| Formula | Symmetry | Method | Result |
|---|---|---|---|
| trigonal V$_4$Au$_2$CN | P$\bar{3}$m1 | PET-OMat-S (machine-learned potential) | shear modulus (Hill average) 80.59 GPa; Young's modulus (Hill average) 210.2 GPa; elastic constant C11 295.1 GPa; elastic constant C12 105.5 GPa; elastic constant C13 130.7 GPa; elastic constant C33 285.3 GPa |
| monoclinic Cu$_4$C$_4$N$_4$Se$_3$S | Cm | PET-OMAD-S (machine-learned potential) | shear modulus (Hill average) 15.57 GPa; Young's modulus (Hill average) 42.10 GPa; highest zone-centre vibration of the computed cell 2174 cm⁻¹; energy of mixing from CuCNS and CuCNSe in the P63mc structure 2.220 meV/atom; Poisson's ratio (Hill average) 0.352; longitudinal speed of sound in a polycrystal 4.394 km/s |